DFT results

We ran PBE0 on the point defect In_{Ga}^0 (next to 1 As and 3 Sb) in ordered In0.6Ga0.4Sb0.4As0.6 (Cm) (30-atom simulation cell) and found that its calculated largest gap near EF is 0.686 eV and its calculated gap between the highest occupied and lowest unoccupied levels is 0.686 eV.